Calculated properties

[RPBE] TiSi₂ (space group #70), Si-site Nb (NbSi), lattice parameters ordered a < b < c (remark: not checked against measurements): ΔEf relative to the most stable Nb site (Ti-rich limit set by E_f = 0 for a native defect) = 0.66 eV, ΔEf relative to the most stable Nb site (Si-rich limit set by E_f = 0 for a native defect) = 5.71 eV, defect formation energy relative to the lowest-energy Nb site, with chemical potentials halfway between their extremes = 3.19 eV
[DFT-PBEsol] NiSi (space group Pnma), Nb on Ni's site (remark: not checked against measurements): ΔEf relative to the most stable Nb site (Ni-rich limit set by E_f = 0 for a native defect) = 1.28 eV, ΔEf relative to the most stable Nb site (Si-rich limit set by E_f = 0 for a native defect) = 0.00 eV, defect formation energy relative to the lowest-energy Nb site, with chemical potentials halfway between their extremes = 0.00 eV
[DFT-r2SCAN] MoSi₂ (space group #139), Si-site Nb (NbSi) (remark: not checked against measurements): ΔEf relative to the most stable Nb site (Mo-rich limit set by E_f = 0 for a native defect) = 0.00 eV, ΔEf relative to the most stable Nb site (Si-rich limit set by E_f = 0 for a native defect) = 7.59 eV, defect formation energy relative to the lowest-energy Nb site, with chemical potentials halfway between their extremes = 3.16 eV